Calculated properties

Within r2SCAN+rVV10, In-substituted Ga0.75Sc0.25N in the rocksalt structure (In cation-site fraction 8.33%) (fully relaxed, single Ga32Sc12In4N48 SQS) (remark: this method missed its lab check) is found to have an energy relative to the wurtzite phase of 452.1 meV per formula unit.

Pd lattice-matched in-plane to an Ag(110) substrate (2 ML thick) was studied in r2SCAN+rVV10, where its work function equals 5.03 eV, its shortest distance from the first layer to substrate Ag equals 2.87 Å, its Bader charge per atom of the first layer equals -0.10 e, its magnitude of the top layer's Hirshfeld spin moment per atom equals 0.00 μB and its top layer's d-band centre relative to the Fermi level equals -1.52 eV.

Within LC-ωPBE-D3(BJ)/SMD//B3LYP-D4, the aqueous cleavage of the Si-Si bond of Si(OH)-Si across the dimer of a nine-atom cage cut from Si(100) and capped with H (a cluster model of silicon) by F⁻ (3 further explicit waters, etchant at 1 mol/L, associative path) (remark: this method missed its lab check) is found to have a Gibbs energy of the product complex relative to the separated reactants (25 °C) of -38.3 kJ/mol.

Within GGA-PBEsol, aluminum-doped TiO2 anatase (2 Al in place of titanium and 1 vacant oxygen site in 8 formula units) (single quasirandom cell, relaxed to σ = 0, SG P-1, ideal anatase axes a ≤ b, one domain, 0 K, constant strain) (remark: the same calculation in r2SCAN+rVV10 missed its lab check; the anatase cell is partly reconstructed) is found to have a permittivity between fields of ±1 MV/cm (along b) of 22.9, a polarization induced by 1 MV/cm (along b) of 1.94 μC/cm² and an energy density stored at 1 MV/cm (along b) of 0.96 J/cm³.

The reaction Si-O + NH3 → Si-NH2 + H-O of one molecule with one Si-O bond in a-SiO_x with x = 1.75 (simulation cell: Si40O70) (a 1.63 Å bond chosen as representative, in a 144° Si–O–Si bridge, with 3 O and 1 Si on the attacked Si and 2 Si on the leaving O) was studied in r2SCAN on r2SCAN+rVV10 geometries (remark: not checked against measurements; the glass is a bond-switching model), where its energy of the molecule beside the bond before it reacts (relative to the free gas and the empty glass) equals -0.33 eV.

An In atom (bonded to 6 O; 2.83 Å from the defect) at interstitial H (charge -1; as a hydroxyl; nearest metals Ga at 2.4 Å, Zn at 2.6 Å, In at 2.8 Å, Ga at 3.1 Å and Zn at 3.3 Å) in amorphous InGaZnO4 was studied in LAK on r2SCAN geometries (remark: such values missed their lab check, which had only other elements; a learned potential made the glass; metals trap two of the electrons, and in HSE06 such forms are almost never as stable as charge +1; includes a lasting rearrangement of the glass), where its quadrupole coupling C_Q of ¹¹⁵In equals -289 MHz.

*Co(CH2CHCH2)(CO) → *Co(CO) + *CH2CHCH2 on the Si-terminated (111) facet of CoSi2 was studied in rev-vdW-DF2 (remark: this method puts whole depositions too far uphill), where its reaction energy (each species adsorbed separately) equals -0.29 eV.

Slip by 1/2[1-10] on (111) in Cu3Au [Pm-3m] (between atomic planes 2.09 Å apart, under 3% compressive strain along the plane's normal, counting the work against that constant stress) was studied in r²SCAN (remark: not checked against measurements), where its unstable stacking fault energy (relaxed only along the normal) equals 692 mJ/m², its fraction of the slip at the energy's maximum (relaxed only along the normal) equals 0.53, its greatest restoring stress (relaxed only along the normal) equals 8.13 GPa and its fault energy after the whole slip (relaxed only along the normal) equals 170 mJ/m².